Computed values

Task: estimate the r2SCAN with semicore states result for an In atom (bonded to 6 O at 2.12 to 2.49 Å) (the lower in coupling of 2 such) in amorphous oxide with a metal composition of In:Ga:Zn = 3:2:1 (no defects, quench #3) (remark: such values missed their lab check, which had only other elements; a learned potential made the glass).
Answer: ¹¹⁵In C_Q -270 MHz

Q: What does DFT (r2SCAN) give for brittle cleavage parallel to the (0001) crystallographic plane of CrSi2 (chromium disilicide) (No. 180) (C40-type structure, split across a 2.10 Å interlayer gap, exposing chromium and silicon on each face) (remark: on a k-mesh that may miss the band edges)?
A: The theoretical bandgap at a rigid opening displacement of 1.4 Å is 0.00 eV, the theoretical bandgap at a rigid opening displacement of 1.9 Å is 0.00 eV, the theoretical bandgap at a rigid opening displacement of 2.6 Å is 0.00 eV and the theoretical bandgap at a rigid opening displacement of 3.6 Å is 0.00 eV.

Q: What does CCSD(T)//ωB97X-D3(BJ) give for the gas-phase protolysis W(OH)2Cl4 + H2O → W(OH)3Cl3 + HCl (remark: the same calculation in ωB97M-V missed its lab check on activation energies; its basis overbinds saddles with such heavy atoms, so the barrier is probably too low)?
A: The enthalpy of activation at 298 K (singlet pathway, from separated reactants) is 62.8 kJ mol⁻¹.

Q: What does optB88-vdW//rev-vdW-DF2 give for the reaction AlH2(iPr-amd)* → AlH(iPr-amd)* + H* on Al/Cu-terminated η2-CuAl(001) (axes b < c < a) (iPr-amd: N,N'-diisopropylacetamidinate) (remark: the same calculation in rev-vdW-DF2 missed its lab check)?
A: The barrier height from the adsorbed reactant to the transition state is 0.99 eV and the apparent activation barrier, referenced to the gas-phase reactant is -1.23 eV.

Q: What does r2SCAN molecular dynamics give for the recoil ejection of HfCl2 from the surface of amorphous HfO2 with 6.7 OH per nm², then modified (added HCl: 5.0 per nm²) (centre-of-mass kick of 7.127 eV on HfCl2 along the outward normal, anchored by 4 Hf-O and 1 Hf-Cl bonds, Hf 1.85 Å under the highest atom, 1.19 nm² cell, 0 K, one trajectory, fragment defined as the kicked atoms plus attached ligands, excluding any that came off) (remark: may be off, as the trajectory didn't conserve energy well; a learned potential made the glass)?
A: The restoring (binding) force on the ejecting fragment at 391.3 fs is -0.11 eV/Å, the restoring (binding) force on the ejecting fragment at 488.8 fs is -0.09 eV/Å and the restoring (binding) force on the ejecting fragment at 581.8 fs is -0.11 eV/Å.

Q: What does RPBE//rev-vdW-DF2 give for adsorbed HCOOH on Mo(321) with preadsorbed (CH3)3CN at 3.0 per nm² (1.67 nm² of surface per periodic cell) (remark: the same calculation in rev-vdW-DF2 missed its lab check on clean surfaces; the layer rearranges into a lower form than its reference; the search may have missed a lower arrangement of the layer)?
A: The E_ad (negative = bound) is 0.02 eV.

Q: What does r2SCAN+rVV10 give for GaN, layered hexagonal, buckling suppressed by constraint, cation-site dopants Be (12.5%) and Si (12.5%) (σ = 0, single SQS configuration, Ga36Be6Si6N48)?
A: The effective coordination number of Ga is 3.5, the mean bond length of gallium atoms is 1.924 angstrom, the effective coordination number of Si is 3.6, the mean bond length of silicon atoms is 1.776 angstrom, the effective coordination number of Be is 3.0 and the mean bond length of beryllium atoms is 1.734 angstrom.

Q: What does hybrid DFT (HSE06) give for the nitrogen-zirconium pair (N_{i}–Zr_{Al}) in wurtzite aluminum nitride (No. 186) (charge -1, spin 1/2, about C1 symmetry, nucleus: Al with 4 N at 1.76 to 1.91 Å, 3.36 Å from the atom with the most spin) (remark: this charge is never the stable one)?
A: The ²⁷Al quadrupolar coupling constant is -8.36 MHz, the η is 0.87, the atomic spin population (Voronoi partitioning) is -0.001 electrons, the s-orbital spin population in the atom's PAW sphere is -0.002 electrons, the net p-electron spin within the atom's projector augmented-wave sphere is -0.002 electrons and the d contribution to the site's PAW-sphere spin magnetisation is 0.004 electrons.

Task: estimate the r2SCAN with HSE06 band edges result for substitutional lanthanum on the gallium site (LaGa) in ordered Ga0.75Al0.25P (No. 215) (atomically ordered alloy) (remark: a charge may not be stable).
Answer: highest stable charge q 1 e and lowest thermodynamically stable charge state 0.00 e

Task: estimate the r2SCAN+rVV10 result for a single Bi adatom on monolayer WS2 (unreacted with the surface) (remark: this method missed its lab check).
Answer: adsorption energy relative to the isolated gas-phase atom (positive = exothermic) 0.28 eV

Q: What does LAK on r2SCAN geometries give for an O atom (bonded to 4 In at 2.11 to 2.37 Å) in amorphous In-Ga oxide (In:Ga = 1:1) (defect-free, quenched sample 6) (remark: such values missed their lab check; a learned potential made the glass)?
A: The ¹⁷O quadrupole coupling constant (C_Q) is -1.99 MHz.

Q: What does DFT (r2SCAN) give for a Zn atom (bonded to 4 O; 2.73 Å from the defect) at an O vacancy (charge +2; the missing O was bonded to 2 In and 1 Zn; nearest metals Zn at 1.5 Å, In at 2.1 Å, Zn at 2.7 Å, In at 2.9 Å and Zn at 3.1 Å) in amorphous In-Zn oxide (In:Zn = 2:1) (remark: such values missed their lab check; a learned potential made the glass)?
A: The ⁶⁷Zn quadrupolar coupling constant C_Q is -14.1 MHz and the quadrupole asymmetry parameter η is 0.42.